Simulation summary

According to r²SCAN+rVV10, one Ar atom in hydrogenated amorphous silicon nitride (a-SiN:H, 20 at.% H, Si44N62H26 supercell) (at one cell's lowest site, centred 2.16 Å from the nearest atom of the undisturbed glass, closest contact Ar to H 2.31 Å, at rest) (remark: the glass is a bond-switching model) has a highest harmonic frequency from the guest-only partial Hessian of 160 cm-1, a 2nd highest harmonic vibrational wavenumber of the guest in the rigid glass of 150 cm-1 and a 3rd highest harmonic eigenfrequency of the guest with the glass immobilised of 80 cm-1.

According to optB88-vdW//r²SCAN+rVV10, the reaction O-H* + Mo(C6H6)2 → O-Mo(C6H6)(C6H6·H)* at a full inhibitor layer of acetic acid (bound by AcOH + OH* → C2H3O2* + H2O; 3.4 per nm²), less one molecule per cell, on amorphous SiO2 with 4.1 OH/nm² (1.45 nm² cell) (remark: not checked against measurements; a spectator ligand has slipped on or left its metal; a structure isn't fully relaxed; one patch of a glass that a learned potential made; the slab has a lower form) has a reaction energy to the adsorbed products, relative to the separated reactants of 0.01 eV.

At the r²SCAN+rVV10 level, the Wulff shape of rock salt (Fm-3m) MgO (with water at a chemical potential of -1.5 eV from a free molecule's energy at 0 K, built from the faces (100), (110), (210)) (remark: not checked against measurements) shows an area share of the (100) faces of 61 %, an area share of the (110) faces of 0.0 % and an area share of the (210) faces of 39 %.

According to r²SCAN with spin–orbit coupling, YIr3B2 (P6/mmm) (r2SCAN structure) has a vF (Fermi-surface average) of 5.55 ×10⁵ m/s.

At the r²SCAN+rVV10//rev-vdW-DF2 level, cyclo-C(C)CHCHCHCH_ads at the Ru(0001) surface (remark: the same calculation in rev-vdW-DF2 missed its lab check) shows a reaction energy of formation from gaseous CH4 and gaseous H2 of 5.81 eV.

At the transition-state theory on rev-vdW-DF2//r²SCAN+rVV10 level, dichlorobis(cyclopentadienyl)hafnium adsorbed on Si(100)-(2×1), with one H on each dimer atom (1.18 nm² cell, gas at 10 Pa) (remark: not checked against measurements) shows a common logarithm of the fraction of sites occupied by the intact molecule at equilibrium at 250 °C, disregarding reactions of -9.3.

According to harmonic transition-state theory on optB88-vdW//rev-vdW-DF2, SiI3N(C(CH3)(NCH3))(CH3)* → Me-amd* + SiI3* on Si-terminated RhSi(011) (MnP-type, b < a < c) (Me-amd: N,N'-dimethylacetamidinate) (remark: the same calculation in rev-vdW-DF2 missed its lab check on barriers; only an estimate, as no saddle converged; a reactant or product has no intact minimum; further bonds break past the saddle) has a log10 of the reaction probability per gas-surface collision at 300 °C of 0.0.

At the LAK on r²SCAN geometries level, an O atom (bonded to 2 In and 2 Zn; 2.70 Å from the defect) at interstitial H (charge -1; as H on metal; nearest metals In at 1.7 Å, Zn at 2.4 Å, Zn at 2.4 Å, Zn at 2.5 Å and In at 2.8 Å) in amorphous 3:1:2 indium-gallium-zinc oxide (remark: such values missed their lab check; a learned potential made the glass; usually not the lowest form at this charge) shows a ¹⁷O NMR quadrupolar coupling parameter C_Q of -2.25 MHz.

At the r²SCAN level, an O atom (bonded to 1 In and 3 Zn; 3.17 Å from the defect) at an O vacancy holding one H (charge +1; as H on metal; the missing O was bonded to 1 In, 1 Ga and 1 Zn; nearest metals In at 1.8 Å, Zn at 2.5 Å, Ga at 2.6 Å, In at 3.2 Å and Zn at 3.4 Å) in amorphous In-Ga-Zn oxide (In:Ga:Zn = 1:1:4) (remark: such values missed their lab check; a learned potential made the glass) shows a ¹⁷O NMR quadrupolar coupling parameter C_Q of 0.58 MHz and a quadrupolar asymmetry parameter ηQ of 0.33.

According to r²SCAN+rVV10, the reaction Ru(tmm)(CO)3 → Ru(tmm)(CO)2* + CO* (Ru(tmm)(CO)3 = tricarbonyl(trimethylenemethane)ruthenium) at a full inhibitor layer of trimethoxy(propyl)silane (bound by Si(nPr)(OMe)3 → SiC5H13O2* + CH2O* + ½ H2; 2.0 per nm²) on W(110) (clean surface) (1.48 nm² cell) (remark: not checked against measurements; other bonds change too; the inhibitors move aside, over an unknown barrier; the top may be a constrained point on the way into the layer) has a transition-state energy relative to the separated reactants of 1.09 eV and a ΔE‡ shift of the TS level by the inhibitor (inhibited − uninhibited, best site on each) of 6.82 eV.

At the ωB97M-V//ωB97X-D3(BJ) level, the vapor-phase conversion of BCl3 and Zn(C2H5)2 into BCl2CH2CH3 and Zn(C2H5)Cl by exchange of ligands (remark: not checked against measurements) shows a singlet TS enthalpy relative to isolated reactants (T = 298 K) of 13.1 kJ/mol.

At the PBEsol level, perovskite SrTiO3 ((001) film at +1% biaxial strain, space group Ima2, pseudocubic axes a ≤ b) (remark: not checked against measurements; the cell is polar, so this may be a frozen ferroelectric's response; omits the quantum motion that keeps real SrTiO3 non-polar) shows a P_ion (formal charges) of 19.5 μC/cm².

At the r²SCAN+rVV10 level, wurtzite-structure GaN containing 12.5 at.% calcium and 12.5 at.% tin relative to total cations (stress-free, one quasi-random Ga36Ca6Sn6N48 cell, single domain) (remark: not checked against measurements) shows a C11 of 280 GPa, a C12 of 124 GPa, a C13 of 101 GPa, a C33 of 281 GPa and a C44 of 74 GPa.

At the rev-vdW-DF2 level, an ordered monolayer of the alkyne C8H6 (Ge-H* + R-C≡CH → Ge-CH=CHR*, R = phenyl) on (2×1) phase of H on Ge(100) with all dimers doubly occupied (one H per dimer atom) (3.13 molecules per nm², 2 per cell) (remark: this kind of calculation missed its lab check; such tilts were far too large) shows a tail tilt ⟨θ⟩ from the surface normal of 29 deg.

At the scalar-relativistic LDA level, an isolated pair of neutral Ca and Pb atoms (lowest electronic state found, relative to the separate atoms) (remark: not checked against measurements) shows a two-body interaction energy at 0.3 Å separation of 9326.0 eV, a two-body interaction energy at 0.35 Å separation of 6273.8 eV, a two-body interaction energy at 0.4 Å separation of 4329.1 eV, a two-body interaction energy at 0.45 Å separation of 3068.3 eV, a two-body interaction energy at 0.5 Å separation of 2239.8 eV and a two-body interaction energy at 0.6 Å separation of 1272.5 eV.

At the PBE0-D3(BJ)//ωB97X-D3(BJ) level, ion-pair production in the gas phase (e + Mo(SiH3)F5 → SiH3⁺ + MoF5⁻ + e) (remark: not checked against measurements) shows a 0 K thermochemical limit for the reaction of 5.95 eV.